bare Co(0001), ordered monolayer of the sulfonic acid C10H5F17O3S (R-SO3H → RSO3* + ½ H2, R = 1H,1H,2H,2H-perfluorodecyl), 3.17 molecules per nm², 1 per cell
functional: optB88-vdW on rev-vdW-DF2 geometries
remark: not checked against measurements; uncertain by about 0.2 μB
change in the ferromagnetic slab's spin moment on coating: -0.1 μB per molecule

bare Ni(111), ordered monolayer of the phosphonic acid C12H27O3P (R-PO(OH)2 → RPO3* + H2, R = dodecyl), 3.21 molecules per nm², 1 per cell
functional: BEEF-vdW on rev-vdW-DF2 geometries
remark: not checked against measurements; uncertain by about 0.2 μB
change in the ferromagnetic slab's spin moment on coating: 0.5 μB per molecule